Formula; Symmetry; Method; Mean distance between the rubidium site and the 14 closest atoms [Å]
CsLi2RbS4Sn2; Cm, No. 8; DFT (PBEsol); 3.776
Pb2Rb2Se4Sr; C2/m, No. 12; r2SCAN meta-GGA; 3.984